{"formula": "monoclinic HfO₂", "case": "As atom occupying an O lattice site (AsO), charge 0, spin 1/2, on the O site with 3 Hf at a mean 2.08 Å, about C1 symmetry, nucleus: O with 4 Hf at 2.16 to 2.24 Å, 2.79 Å from the atom with the most spin", "xc": "DFT-HSE06", "remark": "this charge is never the stable one", "¹⁷O principal hyperfine coupling constant (smallest in magnitude) [MHz]": -33.1, "¹⁷O principal hyperfine coupling constant (middle by magnitude) [MHz]": -33.1, "¹⁷O HFC principal value A_ii (greatest in magnitude) [MHz]": -63.4, "core-polarization contribution to the ¹⁷O isotropic hyperfine coupling constant [MHz]": 7.96}
{"formula": "ZnO", "case": "N interstitial (Nᵢ), charge +2, spin 1/2, about Cs symmetry, nucleus: O with 4 Zn at 1.93 to 1.98 Å, 4.17 Å from the atom with the most spin, mean of 2 alike", "xc": "DFT-HSE06", "remark": "this charge is never the stable one", "¹⁷O principal hyperfine coupling constant (smallest in magnitude) [MHz]": -1.66, "¹⁷O principal hyperfine coupling constant (middle by magnitude) [MHz]": -1.72, "¹⁷O HFC principal value A_ii (greatest in magnitude) [MHz]": -3.92, "core-polarization contribution to the ¹⁷O isotropic hyperfine coupling constant [MHz]": 0.47}
{"formula": "α-quartz SiO₂", "case": "B atom occupying a Si lattice site neighboring a Sn atom occupying a Si lattice site (BSi–SnSi), charge 0, spin 1/2, about C1 symmetry, nucleus: O with 1 B at 1.49 Å and 1 Si at 1.65 Å, 2.1 Å from the atom with the most spin", "xc": "DFT-HSE06", "¹⁷O principal hyperfine coupling constant (smallest in magnitude) [MHz]": 32.4, "¹⁷O principal hyperfine coupling constant (middle by magnitude) [MHz]": 32.8, "¹⁷O HFC principal value A_ii (greatest in magnitude) [MHz]": -185, "core-polarization contribution to the ¹⁷O isotropic hyperfine coupling constant [MHz]": 60.9}
{"formula": "alpha-Al2O3", "sg": "R-3c", "case": "C on Al's site next to interstitial O, charge 0, spin 1/2, about C1 symmetry, nucleus: O with 4 Al at 1.82 to 2.08 Å, 2.23 Å from the atom with the most spin", "xc": "DFT-HSE06", "remark": "this charge is never the stable one", "¹⁷O principal hyperfine coupling constant (smallest in magnitude) [MHz]": -14.2, "¹⁷O principal hyperfine coupling constant (middle by magnitude) [MHz]": -14.3, "¹⁷O HFC principal value A_ii (greatest in magnitude) [MHz]": -44.0, "core-polarization contribution to the ¹⁷O isotropic hyperfine coupling constant [MHz]": 7.73}